Crystal  Symmetry  System  Method  Electronic DOS in a window of about ±0.2 eV centered on the Fermi energy [states/eV per atom]
In2STe2  -  freestanding sheet  PBE+D3  0.308
HgBa2CuO4 (mercury barium copper oxide)  P4/mmm, no. 123  -  RPBE  0.090